Task: estimate the DFT (r2SCAN) result for AuCa$_4$Pt (P4/mmm).
Answer: DOS near E$_F$ (about ±0.2 eV) 0.418 states/eV per atom

Q: What does LDA (VWN) give for $\mathrm{Cd_{Pd}}$ in L12 Pd$_3$Ti (Pm$\bar{3}$m) (on 1 of 24 sublattice sites)?
A: The DOS near E$_F$ (about ±0.4 eV) is 1.175 states/eV per atom.

Task: estimate the r2SCAN+SOC result for $\mathrm{Mg_{Sc}}$ (next to 12 Al, 1 Hf and 3 Sc) in Al$_8$HfSc$_3$ (R3m) (on 1 of 12 sublattice sites) (remark: doubtful: it includes the strain energy of another functional's geometry).
Answer: substitutional energy 1.63 eV

Task: estimate the r2SCAN-L result for $\mathrm{Sb_{Ge}}$ in AlGe$_2$Pt$_7$ (I4/mmm) (on 1 of 6 sublattice sites) (remark: doubtful: it includes the strain energy of another functional's geometry).
Answer: substitutional energy 0.28 eV

Q: What does DFT (r2SCAN) give for Cu$_2$LaO$_4$Sb$_2$Se$_2$ (I4/mmm)?
A: The DOS near E$_F$ (about ±0.4 eV) is 0.264 states/eV per atom.

Task: estimate the HISS result for the (100) surface plane of Ag$_5$Sn (C2/m) (9.5 Å thick film) (remark: doubtful).
Answer: DOS near E$_F$ (about ±0.2 eV) 0.296 states/eV per atom

Task: estimate the hybrid DFT (HSE06) result for I$_3$K$_2$Rb (Immm).
Answer: calculated minimum vertical band gap 4.835 eV and m$_h$* (harmonic average over directions) 1.143 m_e

Q: What does SevenNet-0 (machine-learned potential) give for Cu substituting for Pd (site 2 of 2) in NaPd3Ge2 (Imma) (1 in 18)?
A: The substitutional energy is 0.81 eV.